## FeRuSi₂ (Fm3̄m, no. 225)
r2SCAN results
shear modulus: 97 GPa
Young's modulus: 259 GPa

## BaZnSnS4 (Ama2)
r2SCAN+rVV10 results
hydrostatic piezoelectric coefficient: 0.9 pC/N
least principal strain coefficient in a field along the polar axis: -1.8 pC/N
largest piezoelectric shear coefficient: 5.1 pC/N
largest coupling of a shear thickness vibration: 0.8 %

## Ga₂MoNb₅ (P4̄m2, no. 115)
r2SCAN results
density: 8.64 g/cm³
energy above competing phases: 88 meV/atom
cohesive energy: 5.64 eV/atom
states at Fermi level: 1.30 per eV per atom

## ClErS (Pmmn, no. 59)
r2SCAN+rVV10 results
remark: 4f moments left out
net moment: 0.0 μB/atom